Computed values

* compacted SiO<sub>2</sub> glass, reaction Si-O + HCl → Si-Cl + H-O of one molecule with one Si-O bond, one site chosen for a low-lying TS, d(Si–O) = 1.65 Å, ∠Si–O–Si = 116°, 4 O on the attacked Si, 2 Si on the leaving O: rev-vdW-DF2 on r2SCAN+rVV10 geometries (remark: barely checked against measurements; the glass is a bond-switching model; probably about 0.2 eV too low, to judge by coupled cluster on molecules) transition-state energy (relative to the free gas and the empty glass) 0.84 eV, activation barrier (from the molecule's lowest state beside the bond) 1.18 eV